Calculated properties

## TiFe3 (Cmcm)
DFT (r2SCAN) results
mean Bader effective charge QB of Ti: 1.22 e
mean Bader effective charge QB of Fe: -0.41 e

## BaCrCoP2 (I-4m2)
DFT (r2SCAN) results
mean Bader effective charge QB of Ba: 1.33 e
mean Bader effective charge QB of Cr: 0.91 e
mean Bader effective charge QB of Co: 0.18 e
mean Bader effective charge QB of P: -1.21 e

## C8H19AlCl2N2 (P21)
r²SCAN+rVV10 results
mean Bader effective charge QB of N: -1.39 e
mean Bader effective charge QB of H: 0.03 e
mean Bader effective charge QB of Al: 2.47 e
mean Bader effective charge QB of C: 0.19 e
mean Bader effective charge QB of Cl: -0.84 e

## ZrTiSn (I4/mmm)
DFT (r2SCAN) results
mean Bader effective charge QB of Zr: 1.22 e
mean Bader effective charge QB of Ti: 0.72 e
mean Bader effective charge QB of Sn: -1.94 e

## tetragonal PbVO3
r²SCAN+U results
mean Bader effective charge QB of Pb: 1.41 e
mean Bader effective charge QB of V: 2.13 e
mean Bader effective charge QB of O: -1.18 e

## SrCuNpSe4 (P21/m)
DFT (r2SCAN) results
mean Bader effective charge QB of Sr: 1.53 e
mean Bader effective charge QB of Cu: 0.36 e
mean Bader effective charge QB of Np: 1.84 e
mean Bader effective charge QB of Se: -0.93 e

## monoclinic Rb2Pb3Br8 (C2/m)
r²SCAN+rVV10 results
mean Bader effective charge QB of Rb: 0.86 e
mean Bader effective charge QB of Pb: 1.20 e
mean Bader effective charge QB of Br: -0.67 e

## orthorhombic FePd3Pt2 (Cmmm)
DFT (r2SCAN) results
mean Bader effective charge QB of Fe: 0.96 e
mean Bader effective charge QB of Pd: -0.07 e
mean Bader effective charge QB of Pt: -0.37 e

## trigonal TlGd(SeO4)2 (P-3m1)
DFT (r2SCAN) results
mean Bader effective charge QB of Tl: 0.87 e
mean Bader effective charge QB of Gd: 2.32 e
mean Bader effective charge QB of Se: 3.04 e
mean Bader effective charge QB of O: -1.16 e

## monoclinic Cs3Al2As3 (P2_1/m)
r²SCAN+rVV10 results
mean Bader effective charge QB of Cs: 0.72 e
mean Bader effective charge QB of Al: 1.99 e
mean Bader effective charge QB of As: -2.04 e

## Cu12ZnGe3 (P4/mmm)
DFT (r2SCAN) results
mean Bader effective charge QB of Cu: 0.01 e
mean Bader effective charge QB of Zn: 0.24 e
mean Bader effective charge QB of Ge: -0.11 e

## Cs2TiOF4 (Cmcm)
DFT (r2SCAN) results
mean Bader effective charge QB of Cs: 0.92 e
mean Bader effective charge QB of Ti: 2.32 e
mean Bader effective charge QB of O: -1.06 e
mean Bader effective charge QB of F: -0.78 e

## tetragonal Ac2BiHO (I-4m2)
DFT (r2SCAN) results
mean Bader effective charge QB of Ac: 1.93 e
mean Bader effective charge QB of Bi: -1.67 e
mean Bader effective charge QB of O: -1.47 e
mean Bader effective charge QB of H: -0.72 e

## monoclinic BaAg3Bi2 (C2/m)
r²SCAN+rVV10 results
mean Bader effective charge QB of Ba: 1.28 e
mean Bader effective charge QB of Ag: -0.09 e
mean Bader effective charge QB of Bi: -0.50 e

## triclinic SeF (P1)
r²SCAN+rVV10 results
mean Bader effective charge QB of Se: 0.67 e
mean Bader effective charge QB of F: -0.67 e

## monoclinic KH3P2O6 (P2_1/c)
DFT (r2SCAN) results
mean Bader effective charge QB of K: 0.91 e
mean Bader effective charge QB of H: 0.67 e
mean Bader effective charge QB of P: 3.05 e
mean Bader effective charge QB of O: -1.50 e